Calculated properties

SiGe (110)–CoSi interface by DFT (r2SCAN) => interface energy 1.68 J/m^2
ZrB12 on 6H-SiC(0001) by DFT (r2SCAN) => interface energy 1.39 J/m^2
Hf2Au on 3C-SiC(110) by DFT (r2SCAN) => interface energy 1.63 J/m^2
Ge (001)–TaB interface by DFT (r2SCAN) => interface energy 1.93 J/m^2